{"compound": "gaseous WO2(OH)(OtBu)⁺", "system": "doublet, cation of: (tert-butoxo)(hydroxo)dioxotungsten", "method": "ωB97X-D3(BJ)", "shortest W-O distance (center to ligand) [Å]": 1.687, "longest W-O distance (center to ligand) [Å]": 1.976, "smallest O-W-O angle [degrees]": 104, "largest O-W-O angle [degrees]": 114}
{"compound": "gaseous [W(OH)5]2", "method": "PBE0-D3(BJ)", "remark": "a ground state's spin is unsure", "shortest W-O distance (centre to ligand) [Å]": 1.862, "longest W-O distance (centre to ligand) [Å]": 2.173, "intrinsic atomic orbital charge on the central W [e]": 1.89, "Bader charge on the central W [e]": 2.89, "distance between the two central atoms [Å]": 3.392}
{"compound": "gaseous WO2(OMe)2⁺", "system": "doublet, cation of: dimethoxodioxotungsten", "method": "ωB97X-D3(BJ)", "shortest W-O distance (center to ligand) [Å]": 1.678, "longest W-O distance (center to ligand) [Å]": 1.864, "smallest O-W-O angle [degrees]": 102, "largest O-W-O angle [degrees]": 111}
{"compound": "gaseous WO2(OH)(OtBu)⁻", "system": "doublet, anion of: (tert-butoxo)(hydroxo)dioxotungsten", "method": "ωB97X-D3(BJ)", "shortest W-O distance (center to ligand) [Å]": 1.743, "longest W-O distance (center to ligand) [Å]": 1.987, "smallest O-W-O angle [degrees]": 81, "largest O-W-O angle [degrees]": 115}
{"compound": "gaseous WO2(OMe)2", "system": "name: dimethoxodioxotungsten", "method": "ωB97X-D3(BJ)", "shortest W-O distance (center to ligand) [Å]": 1.707, "longest W-O distance (center to ligand) [Å]": 1.864, "smallest O-W-O angle [degrees]": 109, "largest O-W-O angle [degrees]": 110}
{"compound": "gaseous WO(OtBu)4", "method": "PBE0-D3(BJ)", "shortest W-O distance (centre to ligand) [Å]": 1.691, "longest W-O distance (centre to ligand) [Å]": 1.892, "intrinsic atomic orbital charge on the central W [e]": 1.99, "Bader charge on the central W [e]": 3.11}
{"compound": "gaseous WO2(OEt)2⁻", "system": "doublet, anion of: diethoxodioxotungsten", "method": "ωB97X-D3(BJ)", "shortest W-O distance (center to ligand) [Å]": 1.744, "longest W-O distance (center to ligand) [Å]": 1.981, "smallest O-W-O angle [degrees]": 85, "largest O-W-O angle [degrees]": 115}